Formula	Method	Energy difference ΔE with respect to the P21 phase [meV/atom]
wurtzite Si0.5Ge0.5	GFN1-xTB (tight binding)	26.84